fluorinated rutile SnO2(110), with 4.7 terminal F and 4.7 bridging F per nm², after adsorbing 3.1 HF per nm², removal of one surface atom as H2O(g), 1.29 nm² cell
functional: RPBE//r²SCAN+rVV10
remark: not checked against measurements; a rebuilt layer, which a real surface needn't reach; an upper bound; sensitive to the slab's thickness
E_rem, lowest value among the sites found, any ligands sourced from the surface: 1.49 eV

HBr-adsorbed β-Ga2O3(010) (rearranged, initially clean, 5.1 molecules/nm²), removal of one surface atom as H2O(g), surface unit cell of 1.37 nm²
functional: r²SCAN+rVV10
remark: not checked against measurements; a rebuilt layer, which a real surface needn't reach; an upper bound
E_rem, lowest value among the sites found, any ligands sourced from the surface: 2.44 eV

(2×1) Si(100) with H on every dimer atom, one each, after 1.7 nm⁻² of the H is displaced by F, removal of one surface atom as SiF(g), surface unit cell of 1.18 nm²
functional: r²SCAN+rVV10
remark: not checked against measurements; an upper bound
E_rem, lowest value among the sites found, any ligands sourced from the surface: 6.25 eV

initially clean, siloxane-capped alpha-quartz SiO2(0001) after adsorption of 7.0 × 10¹⁴ HF molecules/cm², removal of one surface atom as SiF4(g), surface unit cell of 1.44 nm²
functional: RPBE//r²SCAN+rVV10
remark: not checked against measurements; a rebuilt layer, which a real surface needn't reach; an upper bound
E_rem, lowest value among the sites found, any ligands sourced from the surface: 1.33 eV

Mo(100) slab, initially bare, with Cl surface coverage of 10.1 atoms per square nanometre, removal of one surface atom as MoCl4(g), surface unit cell of 0.79 nm²
functional: rev-vdW-DF2//r²SCAN+rVV10
remark: not checked against measurements; an upper bound; r2SCAN+rVV10's magnetism here may be an artefact
E_rem, lowest value among the sites found, any ligands sourced from the surface: 6.66 eV

initially bare NiAl(110), after adsorbing 13.0 Br per nm², removal of one surface atom as NiBr2(g), 0.92 nm² cell
functional: rev-vdW-DF2//r²SCAN+rVV10
remark: not checked against measurements; a rebuilt layer, which a real surface needn't reach; an upper bound
E_rem, lowest value among the sites found, any ligands sourced from the surface: 4.05 eV

hydroxylated wurtzite ZnO(0001), with 5.6 bridging OH per nm², after replacing 1.8 OH per nm² by Cl, removal of one surface atom as ZnCl2(g), 1.08 nm² cell
functional: r²SCAN+rVV10
remark: not checked against measurements; a rebuilt layer, which a real surface needn't reach; an upper bound; the polar slab has an unscreened field
E_rem, lowest value among the sites found, any ligands sourced from the surface: 4.96 eV

1L-MoS2 after adsorption of 5.7 F/nm², removal of one surface atom as MoF6(g), surface unit cell of 1.40 nm²
functional: r²SCAN+rVV10
remark: not checked against measurements; a rebuilt layer, which a real surface needn't reach; an upper bound; its electronic state is in doubt
E_rem, lowest value among the sites found, any ligands sourced from the surface: -1.04 eV

rearranged OH-bearing amorphous Al2O3 surface at an adsorbed HCl coverage of 1.8 nm⁻², removal of one surface atom as H2O(g), surface unit cell of 1.11 nm²
functional: r²SCAN+rVV10
remark: not checked against measurements; a rebuilt layer, which a real surface needn't reach; an upper bound; one patch of a glass that a learned potential made
E_rem, lowest value among the sites found, any ligands sourced from the surface: 1.10 eV

HF-treated bixbyite Y2O3(111) (bare before treatment, 6.2 HF/nm² adsorbed), removal of one surface atom as H2O(g), surface unit cell of 1.94 nm²
functional: HSE06//r²SCAN+rVV10
remark: not checked against measurements; a rebuilt layer, which a real surface needn't reach; an upper bound
E_rem, lowest value among the sites found, any ligands sourced from the surface: 0.63 eV

Si0.5Ge0.5(100)-(2×1), with one Cl on each dimer atom, after replacing 6.5 Cl per nm² by F, removal of one surface atom as SiF4(g), 1.23 nm² cell
functional: r²SCAN+rVV10
remark: not checked against measurements; a rebuilt layer, which a real surface needn't reach; an upper bound; one random arrangement of the alloy
E_rem, lowest value among the sites found, any ligands sourced from the surface: 2.16 eV

GaN(0001), with OH on three in four of the top Ga atoms and H2O on the rest, after adsorbing 3.8 HCl per nm², removal of one surface atom as NH3(g), 1.05 nm² cell
functional: RPBE//r²SCAN+rVV10
remark: not checked against measurements; a rebuilt layer, which a real surface needn't reach; an upper bound; the polar slab has an unscreened field; the starting surface has a lower form
E_rem, lowest value among the sites found, any ligands sourced from the surface: 1.27 eV

rearranged OH-bearing amorphous InGaZnO4 surface at an adsorbed HCl coverage of 5.2 nm⁻², removal of one surface atom as H2O(g), surface unit cell of 1.16 nm²
functional: HSE06//r²SCAN+rVV10
remark: not checked against measurements; a rebuilt layer, which a real surface needn't reach; an upper bound; one patch of a glass that a learned potential made
E_rem, lowest value among the sites found, any ligands sourced from the surface: 0.60 eV

rearranged form of bare monoclinic HfO2(001), after replacing 2.8 O per nm² by 2 Cl each, removal of one surface atom as HfCl4(g), 1.05 nm² cell
functional: RPBE//r²SCAN+rVV10
remark: not checked against measurements; a rebuilt layer, which a real surface needn't reach; an upper bound
E_rem, lowest value among the sites found, any ligands sourced from the surface: 1.96 eV

I-covered RuAl(110) at a coverage of 8.0 I atoms/nm², starting from the clean surface, removal of one surface atom as RuI4(g), surface unit cell of 1.00 nm²
functional: RPBE//r²SCAN+rVV10
remark: not checked against measurements; an upper bound; r2SCAN+rVV10's magnetism here may be an artefact
E_rem, lowest value among the sites found, any ligands sourced from the surface: 2.34 eV

HCl/Ge(100) at a coverage of 4.7 HCl per nm², starting from the clean p(2×2) buckled-dimer surface, removal of one surface atom as GeCl2(g), surface unit cell of 1.28 nm²
functional: RPBE//r²SCAN+rVV10
remark: not checked against measurements; a rebuilt layer, which a real surface needn't reach; an upper bound
E_rem, lowest value among the sites found, any ligands sourced from the surface: 0.59 eV

rutile TiO2 with 1.7 substitutions per nm² (2 F for one O) on its originally clean (110) facet, removal of one surface atom as TiF4(g), surface unit cell of 1.15 nm²
functional: rev-vdW-DF2//r²SCAN+rVV10
remark: not checked against measurements; a rebuilt layer, which a real surface needn't reach; an upper bound; sensitive to the slab's thickness
E_rem, lowest value among the sites found, any ligands sourced from the surface: 5.45 eV

TiN(100), starting from the clean surface, with 5.6 N per nm² each exchanged for 2 O, removal of one surface atom as TiO2(g), surface unit cell of 0.71 nm²
functional: r²SCAN+rVV10
remark: not checked against measurements; a rebuilt layer, which a real surface needn't reach; an upper bound
E_rem, lowest value among the sites found, any ligands sourced from the surface: 8.04 eV

initially bare Ru(0001), after adsorbing 5.3 F per nm², removal of one surface atom as Ru(g), 0.76 nm² cell
functional: r²SCAN+rVV10
remark: not checked against measurements; an upper bound
E_rem, lowest value among the sites found, any ligands sourced from the surface: 7.37 eV

Al(111) slab, initially bare, with Br surface coverage of 14.5 atoms per square nanometre, removal of one surface atom as AlBr3(g), surface unit cell of 0.83 nm²
functional: r²SCAN+rVV10
remark: not checked against measurements; a rebuilt layer, which a real surface needn't reach; an upper bound
E_rem, lowest value among the sites found, any ligands sourced from the surface: 0.26 eV

initially bare Au(100), after adsorbing 8.9 Br per nm², removal of one surface atom as AuBr2(g), 1.34 nm² cell
functional: r²SCAN+rVV10
remark: not checked against measurements; a rebuilt layer, which a real surface needn't reach; an upper bound
E_rem, lowest value among the sites found, any ligands sourced from the surface: 1.97 eV

4H-SiC(0001), with one H on each top Si atom, after replacing 1.0 H per nm² by F, removal of one surface atom as SiF(g), 0.98 nm² cell
functional: rev-vdW-DF2//r²SCAN+rVV10
remark: not checked against measurements; an upper bound; on the hexagonally stacked one of this polytype's two terraces
E_rem, lowest value among the sites found, any ligands sourced from the surface: 9.36 eV

initially bare monoclinic ZrO2(-111), after adsorbing 1.5 HCl per nm², removal of one surface atom as H2O(g), 1.33 nm² cell
functional: HSE06//r²SCAN+rVV10
remark: not checked against measurements; an upper bound
E_rem, lowest value among the sites found, any ligands sourced from the surface: 2.17 eV

initially bare diamond(100), with symmetric dimers (2×1), after adsorbing 15.8 F per nm², removal of one surface atom as CF(g), 1.01 nm² cell
functional: r²SCAN+rVV10
remark: not checked against measurements; an upper bound; r2SCAN+rVV10's magnetism here may be an artefact
E_rem, lowest value among the sites found, any ligands sourced from the surface: 8.60 eV

Pt(111) slab, initially bare, with I surface coverage of 3.7 atoms per square nanometre, removal of one surface atom as PtI2(g), surface unit cell of 0.80 nm²
functional: RPBE//r²SCAN+rVV10
remark: not checked against measurements; an upper bound
E_rem, lowest value among the sites found, any ligands sourced from the surface: 3.81 eV

Ni(100) slab, initially bare, with H surface coverage of 8.3 atoms per square nanometre, removal of one surface atom as Ni(g), surface unit cell of 0.96 nm²
functional: r²SCAN+rVV10
remark: not checked against measurements; an upper bound
E_rem, lowest value among the sites found, any ligands sourced from the surface: 5.44 eV

F-covered AlN(10-10) at a coverage of 13.0 F atoms/nm², starting from the clean surface, removal of one surface atom as AlF3(g), surface unit cell of 0.93 nm²
functional: RPBE//r²SCAN+rVV10
remark: not checked against measurements; a rebuilt layer, which a real surface needn't reach; an upper bound; not fully relaxed
E_rem, lowest value among the sites found, any ligands sourced from the surface: 1.84 eV

clean (100) surface of MgO following HBr adsorption to a coverage of 2.8 molecules/nm², removal of one surface atom as H2O(g), surface unit cell of 1.41 nm²
functional: RPBE//r²SCAN+rVV10
remark: not checked against measurements; a rebuilt layer, which a real surface needn't reach; an upper bound
E_rem, lowest value among the sites found, any ligands sourced from the surface: 1.19 eV

initially bare β-Si3N4(10-10), after replacing 3.0 N per nm² by 3 Cl each, removal of one surface atom as SiCl4(g), 1.32 nm² cell
functional: rev-vdW-DF2//r²SCAN+rVV10
remark: not checked against measurements; a rebuilt layer, which a real surface needn't reach; an upper bound; this coverage is unstable against its neighbours, or a lower structure was missed
E_rem, lowest value among the sites found, any ligands sourced from the surface: 5.35 eV

Cu(111) slab, initially bare, with F surface coverage of 6.1 atoms per square nanometre, removal of one surface atom as CuF2(g), surface unit cell of 0.66 nm²
functional: r²SCAN+rVV10
remark: not checked against measurements; an upper bound
E_rem, lowest value among the sites found, any ligands sourced from the surface: 4.62 eV